Task: estimate the r2SCAN result for MnSO4 (Cmcm).
Answer: total magnetic moment per atom 0.83 μB/atom

Task: estimate the r2SCAN-L result for CoPt7 (I4/mmm) (remark: not the ground state).
Answer: total magnetic moment per atom 0.00 μB/atom

Task: estimate the LDA result for MgTiFe4 (F-43m) (+1% uniaxial strain along [111], other dimensions held).
Answer: total magnetic moment per atom 0.80 μB/atom

Task: estimate the rev-vdW-DF2 result for γ-MnS (P63mc) (moments aligned in the same direction).
Answer: total magnetic moment per atom 2.46 μB/atom

Task: estimate the r2SCAN result for MnB4 (Immm) (+4.5% shear strain between [001] and [100]).
Answer: total magnetic moment per atom 0.13 μB/atom

Q: What does HSEsol give for Cr2Ge2Sc (I4/mmm) ((001) plane strained biaxially by -1%)?
A: The total magnetic moment per atom is 0.00 μB/atom.

Q: What does LDA give for O (P41212) (at 6 GPa) (remark: doubtful: it relaxed to a cell whose proportions differ from the given one's by over 8%)?
A: The total magnetic moment per atom is 0.81 μB/atom.

Task: estimate the PBEsol+SOC result for Fe3Pd5 (Cmmm) (collinear AFM, moments changing sign from one (100) plane to the next).
Answer: total magnetic moment per atom 0.00 μB/atom

Q: What does PBEsol give for CoFe3IrPd (P3m1)?
A: The total magnetic moment per atom is 1.69 μB/atom.

Q: What does LDA give for CmPt2 (Fd-3m) (at 12 GPa)?
A: The total magnetic moment per atom is 2.28 μB/atom.

Task: estimate the PBEsol result for FeHfPd6 (P4/mmm).
Answer: total magnetic moment per atom 0.55 μB/atom

Task: estimate the LDA result for FePtSe (P-3m1) (in the FeNiSe lattice).
Answer: total magnetic moment per atom 0.32 μB/atom